Relaxed structures from a DFT study of Mg on Al's site at the P core of the 30° Shockley partial in AlP (F-43m)

They can include metastable forms and reference structures, such as a clean host or a free molecule. Learned potentials proposed many of the starting structures, and made any amorphous part.

The defect in the dipole's cell (Al287MgP288, charge -3), relaxed in r2SCAN:
576
Lattice="20.7067 -18.9869 0.9243 19.6401 18.9869 -0.847 0 0 15.4947" pbc="T T T"
P 12.062 9.069 -0.367
Al 27.75 9.88 -0.3
P 16.603 5.915 -0.203
P 23.328 5.917 -0.171
Al 18.839 6.7 -0.17
Al 25.556 6.706 -0.224
P 18.819 9.071 -0.182
P 25.526 9.072 -0.225
Al 14.312 9.851 -0.248
Al 21.056 9.861 -0.175
P 14.341 12.232 -0.223
Al 23.295 13.025 -0.164
Al 23.396 3.549 -0.116
P 21.059 12.23 -0.138
Al 16.59 13.02 -0.147
P 16.646 15.394 -0.059
P 23.313 15.39 -0.087
Al 21.303 0.387 0.024
Al 18.895 16.201 -0.035
Al 12.56 -2.828 0.248
Al 25.947 -2.76 0.214
P 30.56 -3.471 0.358
Al 10.371 -6.075 0.451
Al 30.541 -5.869 0.454
P 10.399 -3.76 0.46
P 8.107 -6.758 0.581
Al 5.901 -2.785 0.703
Al 32.831 -2.724 0.793
P 5.931 -0.42 0.881
Al 3.774 0.419 0.945
P 39.755 -0.41 1.034
Al 37.554 0.395 1.092
P 4.038 2.783 1.146
P 33.001 -0.367 1.18
Al 6.332 3.511 1.237
P 6.421 5.908 1.323
Al 33.311 3.614 1.422
P 11.069 2.673 1.534
P 33.353 5.974 1.467
Al 8.69 6.691 1.502
Al 10.938 9.893 1.548
P 9.248 -0.598 1.633
P 31.084 2.921 1.573
P 13.214 5.907 1.645
Al 28.886 6.761 1.601
P 28.874 9.114 1.619
Al 13.251 3.516 1.698
P 26.676 5.926 1.708
Al 15.452 6.692 1.721
P 15.451 9.073 1.699
Al 24.411 9.866 1.72
P 29.004 -0.418 1.848
P 17.812 2.76 1.818
P 24.515 2.758 1.827
Al 20.038 3.547 1.831
Al 26.734 3.554 1.761
P 19.973 5.917 1.773
Al 22.204 6.706 1.765
P 22.178 9.074 1.758
Al 17.692 9.859 1.753
P 17.709 12.233 1.79
P 24.408 12.231 1.755
Al 19.95 13.027 1.808
Al 11.378 0.372 1.912
Al 24.649 0.389 1.937
P 19.992 15.397 1.891
Al 22.231 16.207 1.872
P 15.759 -0.406 1.982
P 22.43 -0.406 1.972
Al 17.96 0.393 1.959
P 18.071 -16.216 2.13
Al 20.306 -15.415 2.094
P 20.334 -3.56 2.105
Al 15.862 -2.771 2.115
Al 22.565 -2.774 2.106
P 20.385 -13.041 2.166
Al 22.631 -12.255 2.176
Al 15.94 -12.238 2.228
P 22.655 -9.878 2.2
Al 18.176 -9.085 2.206
Al 24.905 -9.1 2.246
P 18.157 -6.717 2.191
P 24.894 -6.723 2.214
Al 20.389 -5.93 2.171
P 13.661 -3.593 2.198
P 27.095 -3.556 2.188
Al 29.336 -2.733 2.227
Al 31.062 0.646 2.172
P 15.945 -9.872 2.256
Al 13.69 -5.953 2.255
Al 27.139 -5.928 2.28
Al 9.255 -2.887 2.334
P 29.4 -9.895 2.361
Al 11.483 -9.135 2.368
P 11.484 -6.794 2.385
P 31.667 -6.696 2.421
Al 6.999 -5.956 2.534
Al 33.927 -5.941 2.628
P 7.009 -3.6 2.599
P 33.979 -3.566 2.715
Al 36.248 -2.785 2.812
Al 7.235 0.335 2.755
P 2.68 -0.405 2.864
Al 0.494 0.405 2.921
P 36.452 -0.417 3.016
Al 34.235 0.36 3.11
P 7.422 2.66 3.123
P 34.383 2.752 3.324
P 9.819 5.949 3.443
Al 32.239 6.76 3.423
Mg 9.81 3.415 3.539
Al 30.032 3.686 3.545
P 29.994 6.035 3.535
P 12.082 9.1 3.506
Al 12.044 6.704 3.552
Al 25.556 6.717 3.648
P 25.53 9.083 3.648
Al 14.323 9.875 3.625
Al 27.755 9.893 3.569
P 14.426 2.759 3.687
P 27.856 2.762 3.689
Al 16.654 3.542 3.736
P 16.603 5.917 3.671
P 23.329 5.92 3.701
Al 18.839 6.7 3.705
P 18.823 9.073 3.692
Al 21.059 9.865 3.699
P 21.068 12.235 3.734
P 14.346 12.254 3.653
Al 16.594 13.032 3.73
Al 23.304 13.034 3.706
Al 27.967 0.374 3.82
P 21.167 2.757 3.779
Al 23.389 3.55 3.755
P 16.647 15.404 3.824
P 23.341 15.399 3.777
Al 18.898 16.206 3.846
P 12.405 -0.42 3.931
P 19.075 -0.401 3.915
P 25.745 -0.404 3.902
Al 14.597 0.393 3.886
Al 21.293 0.388 3.893
P 21.408 -16.208 4.022
Al 23.668 -15.419 4.032
Al 19.196 -2.768 4.03
Al 16.965 -15.426 4.083
P 23.748 -13.041 4.11
Al 19.273 -12.255 4.113
P 19.292 -9.88 4.139
Al 21.532 -9.093 4.135
P 21.517 -6.72 4.114
Al 17.028 -5.925 4.127
Al 23.758 -5.936 4.137
P 16.975 -3.558 4.066
P 23.704 -3.565 4.063
Al 12.517 -2.778 4.112
Al 25.942 -2.765 4.096
P 17.038 -13.049 4.15
Al 26.016 -12.28 4.177
P 26.037 -9.889 4.191
Al 14.825 -9.083 4.202
P 14.804 -6.72 4.195
P 28.297 -6.698 4.239
P 30.571 -3.462 4.229
P 12.598 -9.872 4.304
Al 28.291 -9.094 4.289
Al 10.351 -5.973 4.306
Al 30.545 -5.866 4.327
P 10.333 -3.631 4.289
P 8.111 -6.741 4.449
Al 5.936 -2.763 4.575
Al 32.863 -2.754 4.658
P 6.028 -0.404 4.69
Al 3.848 0.404 4.78
Al 31.122 0.646 4.765
P 39.743 -0.406 4.932
Al 37.531 0.392 4.989
P 4.071 2.772 5.04
P 33.183 -0.431 5.078
Al 6.374 3.486 5.071
P 6.433 5.89 5.184
Al 33.333 3.621 5.284
P 33.361 5.981 5.335
Al 8.697 6.692 5.34
Al 10.94 9.894 5.418
P 31.125 2.902 5.458
P 13.217 5.91 5.51
Al 28.882 6.783 5.485
P 28.87 9.138 5.499
P 9.15 -0.536 5.612
P 11.116 2.663 5.586
Al 13.282 3.519 5.628
Al 26.726 3.564 5.611
P 19.973 5.916 5.648
P 26.674 5.936 5.578
Al 15.453 6.697 5.593
Al 22.205 6.706 5.639
P 15.455 9.077 5.571
P 22.179 9.075 5.632
Al 17.697 9.862 5.627
Al 24.412 9.869 5.595
P 24.408 12.233 5.629
P 17.806 2.761 5.695
P 24.508 2.762 5.695
Al 20.034 3.544 5.707
P 17.719 12.236 5.661
Al 19.961 13.032 5.68
Al 22.262 16.213 5.74
P 22.408 -0.408 5.845
P 29.182 -0.355 5.754
Al 17.927 0.393 5.833
Al 24.62 0.392 5.816
P 20.016 15.403 5.762
P 15.709 -0.396 5.86
Al 11.255 0.341 5.882
P 18.067 -16.218 6.006
Al 20.306 -15.42 5.97
P 20.387 -13.044 6.042
Al 22.634 -12.256 6.049
Al 20.387 -5.93 6.044
P 20.328 -3.561 5.977
Al 15.83 -2.761 5.99
Al 22.559 -2.775 5.979
Al 15.945 -12.232 6.1
P 15.947 -9.867 6.127
P 22.659 -9.878 6.073
Al 18.177 -9.083 6.079
Al 24.91 -9.096 6.115
P 18.155 -6.715 6.063
P 24.903 -6.716 6.086
Al 13.668 -5.92 6.129
P 13.617 -3.558 6.073
P 27.121 -3.536 6.06
Al 29.366 -2.698 6.101
Al 11.466 -9.072 6.245
Al 27.15 -5.915 6.153
Al 9.213 -2.754 6.22
P 29.402 -9.894 6.259
P 11.444 -6.712 6.262
P 31.667 -6.695 6.297
Al 6.997 -5.95 6.405
Al 33.925 -5.939 6.511
P 7.009 -3.605 6.473
P 33.97 -3.564 6.612
Al 7.285 0.368 6.627
Al 36.239 -2.778 6.695
P 2.759 -0.4 6.728
Al 0.552 0.4 6.788
P 36.416 -0.407 6.923
Al 34.2 0.412 7.041
P 7.54 2.73 7.033
P 34.389 2.784 7.206
P 9.816 5.855 7.32
Al 32.235 6.76 7.285
Al 9.853 3.438 7.363
Al 30.007 3.641 7.393
P 29.999 6.002 7.396
Al 12.059 6.676 7.423
P 12.067 9.076 7.379
Al 27.753 9.91 7.448
P 16.604 5.918 7.546
Al 25.557 6.717 7.524
P 25.531 9.086 7.523
Al 14.317 9.857 7.497
P 14.347 12.237 7.524
Al 27.985 0.419 7.636
P 14.455 2.754 7.59
P 27.825 2.784 7.551
Al 16.674 3.543 7.626
Al 23.394 3.552 7.63
P 23.33 5.922 7.577
Al 18.84 6.704 7.579
P 18.825 9.077 7.567
Al 21.062 9.87 7.573
P 21.075 12.241 7.61
Al 16.597 13.024 7.6
Al 23.313 13.042 7.582
P 25.768 -0.396 7.746
P 21.17 2.758 7.654
P 16.659 15.397 7.689
P 23.358 15.411 7.659
Al 18.912 16.202 7.713
P 19.068 -0.402 7.779
Al 14.562 0.386 7.792
Al 21.286 0.388 7.767
P 21.419 -16.211 7.895
Al 23.675 -15.423 7.901
P 16.965 -3.559 7.93
P 23.71 -3.561 7.931
Al 19.188 -2.769 7.9
P 12.357 -0.425 7.875
Al 16.976 -15.419 7.961
P 17.043 -13.044 8.023
P 23.753 -13.044 7.983
Al 19.278 -12.253 7.986
Al 26.02 -12.28 8.03
P 19.296 -9.879 8.01
Al 21.535 -9.092 8.006
P 21.521 -6.719 7.984
Al 17.022 -5.925 7.995
Al 23.762 -5.933 8.008
Al 12.485 -2.773 8.019
Al 25.949 -2.759 7.961
P 26.036 -9.89 8.06
Al 14.82 -9.079 8.069
P 14.795 -6.715 8.057
P 28.293 -6.696 8.118
P 30.56 -3.472 8.108
P 12.589 -9.864 8.159
Al 28.285 -9.088 8.167
Al 10.318 -5.89 8.207
Al 30.542 -5.87 8.203
P 10.264 -3.528 8.216
P 8.103 -6.724 8.331
Al 5.961 -2.764 8.446
Al 32.83 -2.725 8.542
P 6.131 -0.396 8.578
Al 3.921 0.401 8.663
P 39.783 -0.41 8.788
Al 37.574 0.393 8.845
P 32.996 -0.369 8.928
P 4.102 2.775 8.902
Al 6.387 3.538 8.952
P 6.424 5.923 9.06
Al 33.31 3.614 9.164
P 33.353 5.976 9.201
Al 8.693 6.67 9.227
P 31.082 2.922 9.317
Al 28.887 6.773 9.346
Al 10.942 9.887 9.294
P 11.005 2.695 9.383
P 13.209 5.899 9.392
P 15.449 9.07 9.447
P 28.872 9.129 9.364
Al 13.245 3.512 9.476
Al 26.736 3.559 9.506
P 19.973 5.917 9.522
P 26.678 5.932 9.453
Al 15.452 6.689 9.469
Al 22.205 6.708 9.513
P 22.18 9.077 9.506
Al 17.692 9.86 9.501
Al 24.413 9.873 9.469
P 17.715 12.235 9.537
P 24.411 12.238 9.508
P 29.002 -0.419 9.594
P 17.817 2.757 9.577
P 24.517 2.761 9.571
Al 20.041 3.546 9.584
Al 19.958 13.032 9.554
P 20.014 15.404 9.638
Al 22.261 16.215 9.615
P 15.726 -0.406 9.73
P 22.43 -0.406 9.707
Al 17.937 0.388 9.703
Al 24.649 0.391 9.679
Al 20.316 -15.42 9.842
P 20.333 -3.561 9.842
Al 22.564 -2.774 9.847
Al 11.201 0.344 9.818
P 18.08 -16.218 9.879
P 20.39 -13.045 9.914
Al 22.637 -12.257 9.92
P 22.656 -9.881 9.946
Al 18.176 -9.085 9.947
P 18.156 -6.717 9.927
Al 20.388 -5.93 9.912
P 13.622 -3.575 9.947
P 27.095 -3.555 9.937
Al 15.834 -2.77 9.862
Al 31.059 0.647 9.917
Al 15.94 -12.237 9.969
P 15.946 -9.872 9.991
Al 24.905 -9.103 9.986
P 24.894 -6.725 9.959
Al 13.671 -5.932 10.002
Al 27.138 -5.927 10.03
Al 29.336 -2.733 9.974
P 29.409 -9.914 10.122
Al 11.465 -9.076 10.105
P 11.443 -6.715 10.118
P 31.668 -6.701 10.17
Al 7 -5.942 10.29
Al 9.228 -2.747 10.258
Al 33.928 -5.944 10.375
P 7.013 -3.591 10.368
P 33.98 -3.568 10.462
Al 36.25 -2.787 10.556
P 2.773 -0.395 10.593
Al 7.229 0.392 10.574
Al 0.557 0.398 10.658
P 9.306 -0.508 10.828
P 36.451 -0.418 10.756
Al 34.235 0.36 10.853
P 7.49 2.758 10.915
P 34.382 2.752 11.065
Al 9.794 3.437 11.236
P 9.808 5.851 11.205
Al 32.238 6.756 11.152
Al 30.031 3.685 11.289
P 29.993 6.033 11.277
Al 12.053 6.67 11.307
P 12.064 9.069 11.256
Al 27.756 9.89 11.32
P 14.424 2.74 11.444
P 27.855 2.761 11.433
P 16.598 5.912 11.42
P 23.331 5.92 11.448
Al 25.558 6.717 11.394
P 18.819 9.071 11.44
P 25.53 9.082 11.396
Al 14.312 9.856 11.373
Al 21.058 9.865 11.447
P 14.338 12.239 11.399
P 21.177 2.755 11.526
Al 16.655 3.538 11.49
Al 23.396 3.55 11.501
Al 18.837 6.698 11.453
P 21.068 12.236 11.484
Al 16.589 13.024 11.475
Al 23.305 13.036 11.458
P 23.342 15.406 11.539
P 19.091 -0.406 11.641
P 25.743 -0.403 11.645
Al 21.303 0.386 11.631
Al 27.965 0.374 11.565
P 16.645 15.399 11.568
Al 18.898 16.204 11.585
Al 14.621 0.372 11.678
P 21.429 -16.212 11.766
Al 16.964 -15.426 11.825
Al 23.689 -15.423 11.769
P 16.981 -3.567 11.794
P 23.703 -3.565 11.806
Al 19.201 -2.772 11.768
Al 25.939 -2.763 11.841
P 12.431 -0.428 11.762
P 17.038 -13.049 11.892
P 23.753 -13.044 11.855
Al 19.273 -12.254 11.855
Al 26.013 -12.269 11.917
P 19.291 -9.88 11.881
P 26.035 -9.883 11.936
Al 14.828 -9.091 11.937
Al 21.53 -9.092 11.878
P 14.809 -6.732 11.92
P 21.515 -6.719 11.857
Al 17.032 -5.932 11.864
Al 23.757 -5.937 11.882
Al 12.518 -2.785 11.901
P 12.598 -9.876 12.015
Al 28.29 -9.099 12.037
P 28.297 -6.703 11.987
P 30.57 -3.464 11.976
Al 10.35 -5.975 12.104
Al 30.544 -5.869 12.075
P 10.327 -3.633 12.149
P 8.11 -6.744 12.205
Al 5.939 -2.766 12.328
Al 32.862 -2.755 12.403
P 6.06 -0.394 12.495
Al 31.119 0.646 12.509
Al 3.866 0.406 12.567
P 39.751 -0.406 12.65
Al 37.535 0.392 12.722
P 33.181 -0.431 12.821
P 4.083 2.779 12.787
Al 6.366 3.543 12.852
P 6.417 5.926 12.945
Al 33.332 3.619 13.025
P 33.359 5.978 13.071
Al 8.687 6.67 13.116
P 10.971 2.655 13.222
P 31.124 2.902 13.203
Al 28.882 6.769 13.231
P 28.872 9.119 13.244
Al 10.939 9.887 13.17
Al 13.228 3.483 13.346
P 13.197 5.877 13.268
P 26.672 5.929 13.324
Al 15.443 6.677 13.343
P 15.442 9.06 13.319
Al 24.408 9.86 13.343
P 17.824 2.758 13.435
P 24.51 2.759 13.443
Al 26.727 3.558 13.358
P 19.975 5.916 13.394
Al 22.206 6.704 13.385
P 22.176 9.071 13.379
Al 17.686 9.851 13.374
P 17.708 12.226 13.408
P 24.4 12.223 13.381
Al 19.949 13.025 13.427
P 29.179 -0.356 13.5
Al 20.046 3.546 13.451
P 19.995 15.397 13.508
Al 22.235 16.209 13.489
P 15.796 -0.417 13.595
P 22.412 -0.41 13.588
Al 17.987 0.391 13.574
Al 24.622 0.39 13.562
P 18.065 -16.218 13.747
Al 20.304 -15.418 13.706
P 20.331 -3.563 13.719
Al 15.869 -2.782 13.733
Al 22.561 -2.776 13.724
Al 11.175 0.301 13.67
P 20.385 -13.042 13.784
Al 22.632 -12.252 13.791
Al 15.945 -12.236 13.842
P 22.655 -9.875 13.818
Al 18.177 -9.085 13.823
P 18.156 -6.718 13.804
P 24.9 -6.714 13.832
Al 20.388 -5.931 13.788
P 13.669 -3.608 13.805
P 27.118 -3.534 13.805
Al 29.364 -2.698 13.846
P 15.947 -9.872 13.868
Al 24.905 -9.095 13.863
Al 13.696 -5.964 13.87
Al 27.147 -5.913 13.898
P 29.406 -9.915 13.996
Al 11.484 -9.139 13.977
P 11.488 -6.8 13.988
P 31.664 -6.702 14.044
Al 9.222 -2.899 14.139
Al 6.991 -5.976 14.159
P 6.984 -3.626 14.241
Al 33.923 -5.944 14.257
P 33.967 -3.567 14.357
Al 36.235 -2.779 14.438
P 2.709 -0.402 14.467
Al 0.514 0.403 14.523
Al 7.093 0.397 14.502
P 36.414 -0.407 14.657
P 9.192 -0.602 14.823
Al 34.198 0.414 14.782
P 7.49 2.741 14.796
P 34.386 2.787 14.951
Al 32.241 6.734 15.033
Al 9.823 3.427 15.118
Al 30.007 3.634 15.141
P 9.804 5.845 15.081
P 30 5.992 15.144
Al 12.049 6.668 15.184
P 14.451 2.745 15.299
P 27.824 2.779 15.3
Al 27.984 0.415 15.385
P 21.174 2.756 15.402
Al 16.672 3.541 15.35
P 12.51 -0.475 15.528
P 19.093 -0.404 15.534
P 25.765 -0.397 15.496
Al 14.668 0.381 15.503
P 21.4 -16.209 15.633
Al 23.651 -15.411 15.639
Al 19.206 -2.772 15.649
Al 16.973 -15.418 15.705
P 23.744 -13.036 15.727
Al 19.275 -12.251 15.731
P 21.517 -6.717 15.733
Al 17.035 -5.934 15.745
P 16.988 -3.569 15.68
P 23.708 -3.561 15.68
P 17.039 -13.042 15.77
Al 26.009 -12.271 15.806
P 19.292 -9.877 15.758
P 26.032 -9.883 15.811
Al 14.827 -9.098 15.818
Al 21.532 -9.091 15.754
P 14.814 -6.737 15.807
Al 23.76 -5.933 15.756
P 12.602 -9.898 15.906
Al 28.283 -9.086 15.906
P 28.292 -6.695 15.856
